Formula & Case & Theory & Remark & Weight of the assigned motion in the band [%] \\
\hline
low-cristobalite SiO$_2$(101) (single-silanol coverage: 4.9 nm⁻²) & band of the wag of NH2 bonded to Hf (mixed with the Hf-N stretch of NH2 bonded to Hf; one mode per cell) at the reacting site after the step O-HfCl3* + NH3 → O-HfCl2(NH2)* + HCl (earlier: HfCl4 binds at O-H and loses Cl as HCl), simulation cell of 1.6 nm² & r2SCAN+rVV10 & the product may have lower forms; less sure, as it couples to atoms that were held & 66 \\